When Ni<sub>2</sub>GaSeS<sub>2</sub> in No. 1 is calculated with DFT (r2SCAN), the average second-order on-site IFC of Ni atoms is 115 N/m, the average second-order on-site IFC of Ga atoms is 159 N/m, the average second-order on-site IFC of Se atoms is 150 N/m and the average second-order on-site IFC of S atoms is 169 N/m. When Li2CuP2O7 in C2/c is calculated with DFT (r2SCAN), the average second-order on-site IFC of Li atoms is 80 N/m, the average second-order on-site IFC of Cu atoms is 238 N/m, the average second-order on-site IFC of P atoms is 1025 N/m and the average second-order on-site IFC of O atoms is 371 N/m.